DFT results

vacancy-ordered double perovskite Br6Cs2Hf was studied in PBEsol, where its lowest optical phonon at the zone centre (negative if imaginary) equals 30.07 cm⁻¹, its mean electronic relative permittivity equals 3.523, its long-wavelength refractive index (mean over directions) equals 1.877 and its birefringence (extraordinary less ordinary index) equals 0.000.